Within TASK, InAlBP3 (Imm2) (remark: doubtful) is found to have a conduction-band effective mass of 0.37 m0. Hg2Zn3Te5 (Cm) was studied in DFT-LDA (remark: doubtful: the gap is so narrow that the bands may be inverted), where its conduction-band effective mass equals 0.02 m0.